[r2SCAN meta-GGA] amorphous In-Zn-O with In:Zn = 1:1, In atom (bonded to 4 O; to 6 O without the defect; 2.72 Å from the defect) at an O vacancy (charge +2; the missing O was bonded to 4 In; nearest metals In at 2.3 Å, In at 2.5 Å, In at 2.7 Å, In at 2.8 Å and Zn at 3.1 Å) (remark: not checked against measurements; a learned potential made the glass; includes a lasting rearrangement of the glass; without the cell's charged background, about 0.2 eV higher per unit of positive charge; with the core hole its sign may differ): initial-state contribution to the In 1s binding energy shift from the average over In atoms in the defect-free film = 0.59 eV, defect-induced initial-state shift in the In 1s binding energy of the same atom = 0.46 eV
[ωB97M-V/C-PCM//B3LYP-D4 with no outer waters and a literature proton hydration energy] the aqueous equilibrium [La(NO3)(H2O)7]²⁺ ⇌ [La(NO3)(OH)(H2O)6]⁺ + H⁺, ligand, in any protonation state: nitrate (remark: the same calculation in ωB97M-V/SMD missed its lab check): dissociation constant (pKa, 25 °C) = 4.9
[RPBE] isolated aluminum adatom on the (0001) surface of cobalt subjected to 3% tensile biaxial strain (remark: not checked against measurements): E_d (hopping, easiest direction) = 0.034 eV
[r2SCAN on r2SCAN+rVV10 geometries] bare (111)-oriented copper surface, O atom (bonded to C and Si) of intact adsorbed SiMe(OMe)3, coverage 1.14 × 10¹⁴ cm⁻²: Bader atomic charge q(O) in the electronic ground state = -1.38 e
[r2SCAN meta-GGA] amorphous Ga-Zn-O with Ga:Zn = 1:2, O atom (bonded to 1 Ga and 2 Zn; to 2 Ga and 2 Zn without the defect; 3.95 Å from the defect) at interstitial H (charge +1; as a hydroxyl; nearest metals Zn at 2.4 Å, Zn at 2.5 Å, Zn at 2.6 Å, Zn at 3.2 Å and Zn at 3.2 Å) (remark: such values missed their lab check; a learned potential made the glass): NQCC C_Q for ¹⁷O = -2.90 MHz, asymmetry η_Q of the quadrupole coupling tensor = 0.46
[optB88-vdW//rev-vdW-DF2] dissociation of adsorbed HCl into adsorbed Cl and H on Si-terminated NiSi₂(111) precovered with 9.5 Cl per nm², lateral cell area: 1.15 nm² (remark: not checked against measurements; the surface itself rearranges): Δ_rE for separately adsorbed species = -0.18 eV
[LC-ωPBE-D3(BJ)/SMD//B3LYP-D4] water attack that cleaves the Ge–N bond of the oxidized germanium nitride surface model GeF₃-NH₂ in an aqueous medium, associative pathway in pure water, 3 extra explicit H2O (remark: this method missed its lab check; no saddle was found, so a constrained structure stands in for it): ΔG‡(TS1) vs. separated reactants (Ge–O formation, 25 °C) = 28.9 kJ mol⁻¹
[r2SCAN+rVV10] free-standing (112) slab of tetragonal (P42/nmc) HfO₂ with 8 cation layers, top and bottom surfaces each with 1 NH₃ added per 36 Å², Miller indices of the 3.6 × 3.6 × 5.2 Å cell (remark: not checked against measurements; it may have no barrier to the lower form; sensitive to the arrangement of H; only metastable; the k-mesh can miss a band edge): E_EA from the bulk CB edge on the high-vacuum-level side of the film = 2.29 eV, depth of the bulk conduction band minimum below vacuum on the lower-vacuum-level side = 2.22 eV